At the r2SCAN level, YCmO₄ (R-3m) shows a ⟨q_Bader⟩(Y) of 2.28 e, a mean net atomic charge of curium from Bader analysis of 2.40 e and a ⟨q_Bader⟩(O) of -1.17 e. According to r2SCAN+rVV10, C4H16I4N2O2Pb (P21/c) has a ⟨q_Bader⟩(N) of -1.12 e, a ⟨q_Bader⟩(H) of 0.28 e, a ⟨q_Bader⟩(Pb) of 1.01 e, a ⟨q_Bader⟩(C) of 0.39 e, a ⟨q_Bader⟩(O) of -1.17 e and a ⟨q_Bader⟩(I) of -0.62 e. At the r2SCAN level, MgNi₂Sn₄ (R-3m) shows a ⟨q_Bader⟩(Mg) of 1.54 e, a ⟨q_Bader⟩(Ni) of -0.69 e and a ⟨q_Bader⟩(Sn) of -0.04 e. At the r2SCAN level, MgTiIr₄Zn₂ (P4/mmm) shows a ⟨q_Bader⟩(Mg) of 1.62 e, a ⟨q_Bader⟩(Ti) of 1.63 e, a ⟨q_Bader⟩(Ir) of -1.08 e and a ⟨q_Bader⟩(Zn) of 0.54 e. At the r2SCAN level, HfPd₅Sn (P4/mmm) shows a ⟨q_Bader⟩(Hf) of 1.86 e, a ⟨q_Bader⟩(Pd) of -0.51 e and a ⟨q_Bader⟩(Sn) of 0.66 e. According to r2SCAN+U, monoclinic vanadium sesquioxide has a ⟨q_Bader⟩(V) of 1.94 e and a ⟨q_Bader⟩(O) of -1.29 e. At the r2SCAN level, TaNb3In2C2 (P3m1) shows a ⟨q_Bader⟩(Ta) of 1.29 e, a ⟨q_Bader⟩(Nb) of 1.21 e, a ⟨q_Bader⟩(In) of -0.53 e and a ⟨q_Bader⟩(C) of -1.93 e. At the r2SCAN level, V₂GaSn₂ (Cmce) shows a ⟨q_Bader⟩(V) of 0.61 e, a ⟨q_Bader⟩(Ga) of -0.41 e and a ⟨q_Bader⟩(Sn) of -0.41 e. According to r2SCAN, Ta₅Ru₆Pd (Immm) has a ⟨q_Bader⟩(Ta) of 1.35 e, a ⟨q_Bader⟩(Ru) of -1.03 e and a ⟨q_Bader⟩(Pd) of -0.58 e. At the r2SCAN+rVV10 level, RbSrZnBr₅ (C2/c) shows a ⟨q_Bader⟩(Rb) of 0.87 e, a ⟨q_Bader⟩(Sr) of 1.59 e, a ⟨q_Bader⟩(Zn) of 1.05 e and a ⟨q_Bader⟩(Br) of -0.70 e. At the r2SCAN level, TaRh₆Pt₅ (Cmmm) shows a ⟨q_Bader⟩(Ta) of 1.73 e, a ⟨q_Bader⟩(Rh) of -0.01 e and a ⟨q_Bader⟩(Pt) of -0.34 e. According to r2SCAN, HfNi₄Ir (F-43m) has a ⟨q_Bader⟩(Hf) of 1.82 e, a ⟨q_Bader⟩(Ni) of -0.22 e and a ⟨q_Bader⟩(Ir) of -0.96 e. At the r2SCAN+rVV10 level, Ag₃SnCl₇ (Cm) shows a ⟨q_Bader⟩(Ag) of 0.63 e, a ⟨q_Bader⟩(Sn) of 2.10 e and a ⟨q_Bader⟩(Cl) of -0.57 e. At the r2SCAN level, Ti₂Mn₃Al (P6₃/mmc) shows a ⟨q_Bader⟩(Ti) of 1.15 e, a ⟨q_Bader⟩(Mn) of -0.91 e and a ⟨q_Bader⟩(Al) of 0.43 e. According to r2SCAN+rVV10, La₂CoInBi (P4/mmm) has a ⟨q_Bader⟩(La) of 1.22 e, a ⟨q_Bader⟩(Co) of -1.00 e, a ⟨q_Bader⟩(In) of -0.03 e and a ⟨q_Bader⟩(Bi) of -1.41 e. According to r2SCAN, GdWB₄ (Pbam) has a ⟨q_Bader⟩(Gd) of 1.62 e, a ⟨q_Bader⟩(W) of 0.81 e and a ⟨q_Bader⟩(B) of -0.61 e. At the r2SCAN level, Bi₂MgRhO₆ (P2₁/c) shows a ⟨q_Bader⟩(Bi) of 1.97 e, a ⟨q_Bader⟩(Mg) of 1.76 e, a ⟨q_Bader⟩(Rh) of 1.53 e and a ⟨q_Bader⟩(O) of -1.21 e. At the r2SCAN+rVV10 level, SrLaAgTe₃ (Pnma) shows a ⟨q_Bader⟩(Ag) of -0.04 e, a ⟨q_Bader⟩(Sr) of 1.50 e, a ⟨q_Bader⟩(La) of 1.74 e and a ⟨q_Bader⟩(Te) of -1.07 e. According to r2SCAN, Sr₈AuGa₂ (C2/m) has a ⟨q_Bader⟩(Sr) of 1.05 e, a ⟨q_Bader⟩(Au) of -2.87 e and a ⟨q_Bader⟩(Ga) of -2.78 e. At the r2SCAN level, Hf2Ti4Sn3C3 (C2/c) shows a ⟨q_Bader⟩(Hf) of 1.67 e, a ⟨q_Bader⟩(Ti) of 1.49 e, a ⟨q_Bader⟩(Sn) of -0.92 e and a ⟨q_Bader⟩(C) of -2.17 e. According to r2SCAN, Hf₅Co₂In₄ (Pbam) has a ⟨q_Bader⟩(Hf) of 1.16 e, a ⟨q_Bader⟩(Co) of -1.44 e and a ⟨q_Bader⟩(In) of -0.73 e. At the r2SCAN+rVV10 level, C4H9NaO7 (P-1) shows a ⟨q_Bader⟩(Na) of 0.89 e, a ⟨q_Bader⟩(H) of 0.51 e, a ⟨q_Bader⟩(C) of 0.84 e and a ⟨q_Bader⟩(O) of -1.26 e. According to r2SCAN, ZrRhIrSn (F-43m) has a ⟨q_Bader⟩(Zr) of 1.74 e, a ⟨q_Bader⟩(Rh) of -0.81 e, a ⟨q_Bader⟩(Ir) of -1.47 e and a ⟨q_Bader⟩(Sn) of 0.54 e. According to r2SCAN+rVV10, Tl₃Mn₂VTe₆ (C2/m) has a ⟨q_Bader⟩(Tl) of 0.44 e, a ⟨q_Bader⟩(Mn) of 0.95 e, a ⟨q_Bader⟩(V) of 1.14 e and a ⟨q_Bader⟩(Te) of -0.73 e. According to r2SCAN, V₈Al₇ (P4₂/mnm) has a ⟨q_Bader⟩(V) of 0.19 e and a ⟨q_Bader⟩(Al) of -0.22 e. According to r2SCAN, EuThPd₂ (P2₁/m) has a ⟨q_Bader⟩(Eu) of 1.22 e, a ⟨q_Bader⟩(Th) of 1.60 e and a ⟨q_Bader⟩(Pd) of -1.41 e. According to r2SCAN+rVV10, C22H14Cl2O (Pc) has a ⟨q_Bader⟩(C) of 0.03 e, a ⟨q_Bader⟩(H) of 0.07 e, a ⟨q_Bader⟩(O) of -1.01 e and a ⟨q_Bader⟩(Cl) of -0.27 e. At the r2SCAN+rVV10 level, (NH₄)₂Cd₃(SO₄)₃(OH)₂·2H₂O (Cmc2₁) shows a ⟨q_Bader⟩(N) of -1.15 e, a ⟨q_Bader⟩(H) of 0.56 e, a ⟨q_Bader⟩(Cd) of 1.42 e, a ⟨q_Bader⟩(S) of 4.06 e and a ⟨q_Bader⟩(O) of -1.37 e. According to r2SCAN, Y₂ScPt₄Ga₃ (P-4m2) has a ⟨q_Bader⟩(Y) of 1.82 e, a ⟨q_Bader⟩(Sc) of 1.57 e, a ⟨q_Bader⟩(Pt) of -1.47 e and a ⟨q_Bader⟩(Ga) of 0.22 e. At the r2SCAN level, ScPd₈Ag₂ (C2/m) shows a ⟨q_Bader⟩(Sc) of 1.67 e, a ⟨q_Bader⟩(Pd) of -0.24 e and a ⟨q_Bader⟩(Ag) of 0.12 e. According to r2SCAN, SrZnF4 (P21/c) has a ⟨q_Bader⟩(Sr) of 1.73 e, a ⟨q_Bader⟩(Zn) of 1.51 e and a ⟨q_Bader⟩(F) of -0.81 e. According to r2SCAN+U, MnCO3 (Pnma) has a ⟨q_Bader⟩(Mn) of 1.62 e, a ⟨q_Bader⟩(C) of 2.37 e and a ⟨q_Bader⟩(O) of -1.33 e.